DFT results

formula, space group, system, functional, remark, result
Al4 Fe1 Pu1 (211), No. 51, -, r2SCAN, -, work function 4.0 eV
Ba2PdO4, I4/mmm, (001) surface, r2SCAN, -, surface energy 0.5 J/m2
La9In4, I4/m, (210) surface, r2SCAN, -, surface energy 0.9 J/m2
Ga1 Hf4 N2, No. 63, -, r2SCAN, -, formation energy -1.3 eV/atom
double perovskite Ba₂CaTeO₆, -, -, "r2SCAN+U, scaled to measurement", -, energy of Mn²⁺'s emission from r2SCAN+U 2.34 eV
Al1 As3 Ca2 Pt7 (001), No. 119, -, r2SCAN, -, surface energy 1.1 J/m2
Cu5 Sb1 Y12 (011), No. 71, -, r2SCAN, perhaps lowered by a distortion, surface energy 1.1 J/m2
Cr(SO4)F, C2/c, -, r2SCAN+U, -, largest atomic moment 2.39 μB; magnetisation 0.00 T; lead of parallel spins over the best other order -4 meV per magnetic atom
C32 Cd1 Ni7 O32, No. 146, -, HSE06, -, computed least direct gap 2.62 eV
Ag1 F6 Sn1, No. 2, -, r2SCAN, -, shear modulus 14 GPa; Young's modulus 35 GPa
Mg3 Nb6 O11 (101̄0), No. 164, -, r2SCAN, -, surface energy 1.8 J/m2
wurtzite-derived Zn₃WN₄, -, "bands: hse06, direction: fastest, kelvin: 300, field: 100, length: 50", ensemble Monte Carlo (on r2SCAN's valleys corrected by HSE06), -, maximum drift velocity of electrons 0.60 10⁷ cm/s; field at which electrons reach 90% of their maximum velocity 270 kV/cm; drift velocity of electrons at 100 kV/cm 0.33 10⁷ cm/s; mean energy of electrons at 100 kV/cm 0.055 eV; mean velocity of electrons over their first 50 nm at 100 kV/cm 0.32 10⁷ cm/s; electron mobility along the field by Monte Carlo 43 cm²/(V s)